{"compound": "Rb3ZnMn2F9", "space_group": "P-3m1", "method": "r2SCAN+U", "average Bader volume per Rb atom [Å^3]": 22.6, "average Bader volume per Zn atom [Å^3]": 8.6, "average Bader volume per Mn atom [Å^3]": 9.7, "average Bader volume per F atom [Å^3]": 14.0}